First-principles data

formula & symmetry & case & functional & remark & directionally averaged hole effective mass (harmonic mean) [mₑ] \\
\hline
trigonal Ba3SrNb2O9 & P-3m1, trigonal & -1.2% uniaxial strain along [11-20] & DFT-PBEsol & doubtful & 1.796 \\